Calculated properties

Calculations on orthorhombic Y<sub>2</sub>InGa<sub>3</sub> [Fmmm, orthorhombic] with DFT-r2SCAN yield a plasma frequency of 4.38 eV, a Fermi-surface rms average of v<sub>F</sub> of 6.56 ×10⁵ m/s, a product of resistivity and mean free path of 17.7 ×10⁻¹⁶ Ω m², a smallest intraband plasma frequency of 3.75 eV, a maximum Drude plasma frequency of 4.80 eV and a best-axis ρλ of 15.2 ×10⁻¹⁶ Ω m².
Calculations on MoIr2Zn2 [Cmmm] with DFT-r2SCAN yield a plasma frequency of 5.97 eV, a Fermi-surface rms average of v<sub>F</sub> of 6.78 ×10⁵ m/s, a product of resistivity and mean free path of 10.0 ×10⁻¹⁶ Ω m², a smallest intraband plasma frequency of 5.10 eV, a maximum Drude plasma frequency of 6.41 eV and a best-axis ρλ of 8.66 ×10⁻¹⁶ Ω m².
Calculations on monoclinic Na<sub>4</sub>(O<sub>2</sub>)<sub>3</sub> [Cc, monoclinic] with DFT-r2SCAN yield a plasma frequency of 0.27 eV, a Fermi-surface rms average of v<sub>F</sub> of 0.57 ×10⁵ m/s, a product of resistivity and mean free path of 413 ×10⁻¹⁶ Ω m², a smallest intraband plasma frequency of 0.23 eV, a maximum Drude plasma frequency of 0.32 eV and a best-axis ρλ of 291 ×10⁻¹⁶ Ω m².
Calculations on ScNi5As [P4/mmm] with DFT-r2SCAN yield a plasma frequency of 2.65 eV, a Fermi-surface rms average of v<sub>F</sub> of 3.66 ×10⁵ m/s, a product of resistivity and mean free path of 31.1 ×10⁻¹⁶ Ω m², a smallest intraband plasma frequency of 2.47 eV, a maximum Drude plasma frequency of 2.98 eV and a best-axis ρλ of 25.6 ×10⁻¹⁶ Ω m².
Calculations on monoclinic InWO<sub>2</sub> [C2/m, monoclinic] with r2SCAN+U yield a plasma frequency of 2.78 eV, a Fermi-surface rms average of v<sub>F</sub> of 4.93 ×10⁵ m/s, a product of resistivity and mean free path of 36.5 ×10⁻¹⁶ Ω m², a smallest intraband plasma frequency of 1.26 eV, a maximum Drude plasma frequency of 3.50 eV and a best-axis ρλ of 26.1 ×10⁻¹⁶ Ω m².
Calculations on tetragonal CoRh<sub>4</sub>ZnGa<sub>2</sub> [P4/mmm, tetragonal] with DFT-r2SCAN yield a plasma frequency of 4.32 eV, a Fermi-surface rms average of v<sub>F</sub> of 5.43 ×10⁵ m/s, a product of resistivity and mean free path of 18.4 ×10⁻¹⁶ Ω m², a smallest intraband plasma frequency of 4.10 eV, a maximum Drude plasma frequency of 4.42 eV and a best-axis ρλ of 17.1 ×10⁻¹⁶ Ω m².
Calculations on NbMn3 [R-3m] with DFT-r2SCAN yield a plasma frequency of 1.22 eV, a Fermi-surface rms average of v<sub>F</sub> of 1.09 ×10⁵ m/s, a product of resistivity and mean free path of 39.4 ×10⁻¹⁶ Ω m², a smallest intraband plasma frequency of 1.11 eV, a maximum Drude plasma frequency of 1.27 eV and a best-axis ρλ of 37.5 ×10⁻¹⁶ Ω m².
With DFT-r2SCAN, we obtain for Sn₂In₂CaBa [P-3m1, trigonal] a plasma frequency of 3.28 eV, a Fermi-surface rms average of v<sub>F</sub> of 6.05 ×10⁵ m/s, a product of resistivity and mean free path of 28.7 ×10⁻¹⁶ Ω m², a smallest intraband plasma frequency of 3.14 eV, a maximum Drude plasma frequency of 3.55 eV and a best-axis ρλ of 25.7 ×10⁻¹⁶ Ω m².
With DFT-r2SCAN, we obtain for tetragonal InGa<sub>9</sub>Sn<sub>2</sub> [P4/mmm, tetragonal] a plasma frequency of 8.55 eV, a Fermi-surface rms average of v<sub>F</sub> of 12.4 ×10⁵ m/s, a product of resistivity and mean free path of 8.74 ×10⁻¹⁶ Ω m², a smallest intraband plasma frequency of 6.33 eV, a maximum Drude plasma frequency of 9.47 eV and a best-axis ρλ of 7.26 ×10⁻¹⁶ Ω m².
Calculations on hexagonal Y<sub>3</sub>Pd<sub>3</sub>Ag<sub>2</sub> [P6<sub>3</sub>/mcm, hexagonal] with DFT-r2SCAN yield a plasma frequency of 3.42 eV, a Fermi-surface rms average of v<sub>F</sub> of 3.91 ×10⁵ m/s, a product of resistivity and mean free path of 17.6 ×10⁻¹⁶ Ω m², a smallest intraband plasma frequency of 3.00 eV, a maximum Drude plasma frequency of 4.14 eV and a best-axis ρλ of 11.6 ×10⁻¹⁶ Ω m².
With r2SCAN+rVV10, we obtain for orthorhombic GaSnSe<sub>3</sub> [Cmc2<sub>1</sub>, orthorhombic] a plasma frequency of 2.00 eV, a Fermi-surface rms average of v<sub>F</sub> of 4.06 ×10⁵ m/s, a product of resistivity and mean free path of 51.2 ×10⁻¹⁶ Ω m², a smallest intraband plasma frequency of 0.90 eV, a maximum Drude plasma frequency of 2.42 eV and a best-axis ρλ of 34.4 ×10⁻¹⁶ Ω m².
With DFT-r2SCAN, we obtain for tetragonal CoPt<sub>5</sub> [P4/mmm, tetragonal] a plasma frequency of 6.82 eV, a Fermi-surface rms average of v<sub>F</sub> of 4.95 ×10⁵ m/s, a product of resistivity and mean free path of 6.35 ×10⁻¹⁶ Ω m², a smallest intraband plasma frequency of 5.23 eV, a maximum Drude plasma frequency of 7.48 eV and a best-axis ρλ of 5.34 ×10⁻¹⁶ Ω m².
Calculations on Ti5Au2Si2 [Cmce] with DFT-r2SCAN yield a plasma frequency of 1.84 eV, a Fermi-surface rms average of v<sub>F</sub> of 1.73 ×10⁵ m/s, a product of resistivity and mean free path of 27.5 ×10⁻¹⁶ Ω m², a smallest intraband plasma frequency of 1.24 eV, a maximum Drude plasma frequency of 2.22 eV and a best-axis ρλ of 20.7 ×10⁻¹⁶ Ω m².
With DFT-r2SCAN, we obtain for LaMg8Pd4 [I4/mmm] a plasma frequency of 3.65 eV, a Fermi-surface rms average of v<sub>F</sub> of 4.57 ×10⁵ m/s, a product of resistivity and mean free path of 18.3 ×10⁻¹⁶ Ω m², a smallest intraband plasma frequency of 3.13 eV, a maximum Drude plasma frequency of 3.89 eV and a best-axis ρλ of 16.7 ×10⁻¹⁶ Ω m².
Calculations on monoclinic Na<sub>3</sub>NpV<sub>2</sub>Se<sub>6</sub> [C2/m, monoclinic] with DFT-r2SCAN yield a plasma frequency of 0.45 eV, a Fermi-surface rms average of v<sub>F</sub> of 0.49 ×10⁵ m/s, a product of resistivity and mean free path of 128 ×10⁻¹⁶ Ω m², a smallest intraband plasma frequency of 0.36 eV, a maximum Drude plasma frequency of 0.58 eV and a best-axis ρλ of 89.2 ×10⁻¹⁶ Ω m².
With DFT-r2SCAN, we obtain for tetragonal TiRhPtAl [I-4m2, tetragonal] a plasma frequency of 2.89 eV, a Fermi-surface rms average of v<sub>F</sub> of 4.69 ×10⁵ m/s, a product of resistivity and mean free path of 29.6 ×10⁻¹⁶ Ω m², a smallest intraband plasma frequency of 2.15 eV, a maximum Drude plasma frequency of 3.96 eV and a best-axis ρλ of 17.8 ×10⁻¹⁶ Ω m².
With DFT-r2SCAN, we obtain for orthorhombic LaYMg<sub>14</sub> [Amm2, orthorhombic] a plasma frequency of 3.71 eV, a Fermi-surface rms average of v<sub>F</sub> of 4.91 ×10⁵ m/s, a product of resistivity and mean free path of 19.9 ×10⁻¹⁶ Ω m², a smallest intraband plasma frequency of 2.75 eV, a maximum Drude plasma frequency of 4.55 eV and a best-axis ρλ of 14.3 ×10⁻¹⁶ Ω m².
With DFT-r2SCAN, we obtain for cubic As [Pm-3m, cubic] a plasma frequency of 12.60 eV, a Fermi-surface rms average of v<sub>F</sub> of 17.4 ×10⁵ m/s and a product of resistivity and mean free path of 5.51 ×10⁻¹⁶ Ω m².
With DFT-r2SCAN, we obtain for monoclinic Pd<sub>5</sub>Ge [C2/m, monoclinic] a plasma frequency of 5.20 eV, a Fermi-surface rms average of v<sub>F</sub> of 5.30 ×10⁵ m/s, a product of resistivity and mean free path of 10.3 ×10⁻¹⁶ Ω m², a smallest intraband plasma frequency of 4.53 eV, a maximum Drude plasma frequency of 5.53 eV and a best-axis ρλ of 8.35 ×10⁻¹⁶ Ω m².
With DFT-r2SCAN, we obtain for orthorhombic Sc<sub>2</sub>Co<sub>3</sub>Al<sub>9</sub> [Cmcm, orthorhombic] a plasma frequency of 2.92 eV, a Fermi-surface rms average of v<sub>F</sub> of 3.40 ×10⁵ m/s, a product of resistivity and mean free path of 21.0 ×10⁻¹⁶ Ω m², a smallest intraband plasma frequency of 2.24 eV, a maximum Drude plasma frequency of 3.25 eV and a best-axis ρλ of 16.9 ×10⁻¹⁶ Ω m².
Calculations on monoclinic La<sub>3</sub>Nb<sub>8</sub>O<sub>24</sub> [C2/m, monoclinic] with DFT-r2SCAN yield a plasma frequency of 1.89 eV, a Fermi-surface rms average of v<sub>F</sub> of 4.95 ×10⁵ m/s, a product of resistivity and mean free path of 68.4 ×10⁻¹⁶ Ω m², a smallest intraband plasma frequency of 0.10 eV, a maximum Drude plasma frequency of 2.41 eV and a best-axis ρλ of 43.6 ×10⁻¹⁶ Ω m².
Calculations on tetragonal SmScGe [I4/mmm, tetragonal] with DFT-r2SCAN yield a plasma frequency of 2.16 eV, a Fermi-surface rms average of v<sub>F</sub> of 2.91 ×10⁵ m/s, a product of resistivity and mean free path of 33.4 ×10⁻¹⁶ Ω m², a smallest intraband plasma frequency of 1.48 eV, a maximum Drude plasma frequency of 2.43 eV and a best-axis ρλ of 26.4 ×10⁻¹⁶ Ω m².
Calculations on Zr2Ni2In [P42/mnm] with DFT-r2SCAN yield a plasma frequency of 3.04 eV, a Fermi-surface rms average of v<sub>F</sub> of 3.32 ×10⁵ m/s, a product of resistivity and mean free path of 18.6 ×10⁻¹⁶ Ω m², a smallest intraband plasma frequency of 2.32 eV, a maximum Drude plasma frequency of 4.12 eV and a best-axis ρλ of 10.8 ×10⁻¹⁶ Ω m².
With DFT-r2SCAN, we obtain for cubic Zr<sub>6</sub>PtGa [Pm-3, cubic] a plasma frequency of 3.33 eV, a Fermi-surface rms average of v<sub>F</sub> of 2.75 ×10⁵ m/s, a product of resistivity and mean free path of 14.0 ×10⁻¹⁶ Ω m² and a spin polarization P of the electric current of 3 %.
Calculations on Ca3AuSi2 [P21/c] with DFT-r2SCAN yield a plasma frequency of 1.27 eV, a Fermi-surface rms average of v<sub>F</sub> of 2.16 ×10⁵ m/s, a product of resistivity and mean free path of 72.1 ×10⁻¹⁶ Ω m², a smallest intraband plasma frequency of 0.78 eV, a maximum Drude plasma frequency of 1.56 eV and a best-axis ρλ of 51.5 ×10⁻¹⁶ Ω m².
With DFT-r2SCAN, we obtain for tetragonal Y<sub>2</sub>Ni<sub>3</sub>AgSn<sub>4</sub> [P-4m2, tetragonal] a plasma frequency of 4.77 eV, a Fermi-surface rms average of v<sub>F</sub> of 6.58 ×10⁵ m/s, a product of resistivity and mean free path of 14.5 ×10⁻¹⁶ Ω m², a smallest intraband plasma frequency of 4.33 eV, a maximum Drude plasma frequency of 4.98 eV and a best-axis ρλ of 13.0 ×10⁻¹⁶ Ω m².
With DFT-r2SCAN, we obtain for orthorhombic Hf<sub>2</sub>TiNi<sub>2</sub> [Immm, orthorhombic] a plasma frequency of 3.70 eV, a Fermi-surface rms average of v<sub>F</sub> of 3.02 ×10⁵ m/s, a product of resistivity and mean free path of 11.3 ×10⁻¹⁶ Ω m², a smallest intraband plasma frequency of 2.61 eV, a maximum Drude plasma frequency of 4.37 eV and a best-axis ρλ of 8.53 ×10⁻¹⁶ Ω m².
Calculations on monoclinic Ag<sub>5</sub>Se<sub>2</sub>F [Cm, monoclinic] with DFT-r2SCAN yield a plasma frequency of 1.30 eV, a Fermi-surface rms average of v<sub>F</sub> of 2.60 ×10⁵ m/s, a product of resistivity and mean free path of 86.0 ×10⁻¹⁶ Ω m², a smallest intraband plasma frequency of 0.95 eV, a maximum Drude plasma frequency of 1.62 eV and a best-axis ρλ of 50.0 ×10⁻¹⁶ Ω m².
Calculations on RhAuZn2 [P4/mmm] with DFT-r2SCAN yield a plasma frequency of 5.70 eV, a Fermi-surface rms average of v<sub>F</sub> of 7.32 ×10⁵ m/s, a product of resistivity and mean free path of 13.2 ×10⁻¹⁶ Ω m², a smallest intraband plasma frequency of 4.79 eV, a maximum Drude plasma frequency of 6.10 eV and a best-axis ρλ of 11.4 ×10⁻¹⁶ Ω m².
Calculations on DyMo6Se8 [R-3] with DFT-r2SCAN yield a plasma frequency of 1.24 eV, a Fermi-surface rms average of v<sub>F</sub> of 1.52 ×10⁵ m/s, a product of resistivity and mean free path of 51.6 ×10⁻¹⁶ Ω m², a smallest intraband plasma frequency of 0.86 eV, a maximum Drude plasma frequency of 1.77 eV and a best-axis ρλ of 25.7 ×10⁻¹⁶ Ω m².
Calculations on tetragonal K<sub>2</sub>Sc<sub>2</sub>Bi<sub>2</sub>S [I4/mmm, tetragonal] with r2SCAN+rVV10 yield a plasma frequency of 1.44 eV, a Fermi-surface rms average of v<sub>F</sub> of 3.79 ×10⁵ m/s, a product of resistivity and mean free path of 93.2 ×10⁻¹⁶ Ω m², a smallest intraband plasma frequency of 1.25 eV, a maximum Drude plasma frequency of 1.53 eV and a best-axis ρλ of 86.7 ×10⁻¹⁶ Ω m².
Calculations on orthorhombic ZrTaOs [Imma, orthorhombic] with DFT-r2SCAN yield a plasma frequency of 4.01 eV, a Fermi-surface rms average of v<sub>F</sub> of 3.86 ×10⁵ m/s, a product of resistivity and mean free path of 12.9 ×10⁻¹⁶ Ω m², a smallest intraband plasma frequency of 3.33 eV, a maximum Drude plasma frequency of 4.52 eV and a best-axis ρλ of 10.4 ×10⁻¹⁶ Ω m².